NiCuAg (#74) (at 4.5 gigapascals) was studied in HISS, where its electronic density of states near the Fermi level (within about 0.2 eV) equals 0.283 states/eV per atom.
double perovskite LiLa2NbO6 was studied in HSE06 hybrid DFT, where its calculated band gap Eg equals 5.17 eV.
Sr2Ta2O7 (Cmc21) (+3% biaxial strain in the (001) plane) was studied in DFT (PBEsol) (remark: doubtful), where its harmonic average of the effective mass of holes over crystal directions equals 1.827 mₑ.
TiSiC2 (P63mc) (+3.6% shear strain between [0001] and [11-20]) was studied in DFT (PBEsol), where its calculated minimum direct energy gap equals 1.011 eV.
Ru2NiAl3 (#123) (+1.6% [001] uniaxial strain, lateral dimensions fixed) was studied in LAK, where its electronic density of states near the Fermi level (within about 0.2 eV) equals 0.505 states/eV per atom.
TiRu4Ge3 (I4/mmm) was studied in BEEF-vdW, where its calculated band gap Eg equals 0.00 eV.
Within r2SCAN+rVV10, CS14 (#166) is found to have a calculated band gap Eg of 2.77 eV.
Within mBJ, Cu3NbO4 (I-42m) is found to have an electron effective mass of 0.57 mₑ.
Within PBEsol+D3(BJ), α-SeO2 (at 4.5 gigapascals) is found to have a calculated band gap Eg of 3.50 eV.
Ba2SrRuO6 (#87) was studied in HSE06 hybrid DFT, where its max. atomic spin moment ms equals 1.407 Bohr magnetons.
Within r2SCAN meta-GGA, Sn3Ge5Se8 (#8) (Cm configuration, 25% heteroatomic pairs) (remark: doubtful: it includes the strain energy of another functional's geometry) is found to have a formation energy per atom of -0.28 eV per atom.
Rb2TlTb3S6 (C2/m) was studied in DFT (PBEsol), where its total magnetic moment per atom equals 1.50 μ_B/atom.